Computed values

| crystal | space group | case | functional | lifetime of electrons at 2 eV by G0W0 from PBEsol [fs] | inelastic mean free path of electrons at 2 eV by G0W0 from PBEsol [nm] | lifetime of holes at 2 eV by G0W0 from PBEsol [fs] | inelastic mean free path of holes at 2 eV by G0W0 from PBEsol [nm] | inelastic mean free path of electrons at 5 eV by G0W0 from PBEsol [nm] |
|---|---|---|---|---|---|---|---|---|
| ScCoRu | Imma | start: PBEsol | G0W0@PBEsol | 5.8 | 1.3 | 2.6 | 0.7 | 0.5 |